DFT results

| Formula | Symmetry | Method | Mean atomic volume [Å³/atom] |
|---|---|---|---|
| YSc₄Pt₅ | P4/mmm | r²SCAN | 18.4 |
| Hf₃Zr₃RuSb₂ | P6̄2m | MS0 | 21.0 |